r²SCAN's bands fitted to HSE06's (with spin-orbit coupling) predicts that Cu₂CdSiSe₃S in Cm has a band gap of the bands used, in HSE06 with spin-orbit coupling of 1.64 eV. r2SCAN predicts that Y4ScMg3 in P4/mmm has a volume of 28.2 Å³/atom. r2SCAN gives BaPtSi in P213 a spin polarisation of the current, negative for the minority spin of 0.00 %, a lowest plasma frequency of any direction of 2.49 eV, a highest plasma frequency of any direction of 2.49 eV, a resistivity times mean free path of 42.6 10⁻¹⁶ Ω m², a resistivity times mean free path, along the best axis of 42.6 10⁻¹⁶ Ω m² and a resistivity times mean free path, along the worst axis of 42.6 10⁻¹⁶ Ω m². r²SCAN+rVV10 predicts that SrSbF5 in Pbcm (remark: with a line 88% as strong at 305 cm⁻¹) has a strongest Raman line between 120 and 400 cm⁻¹ of 373 cm⁻¹.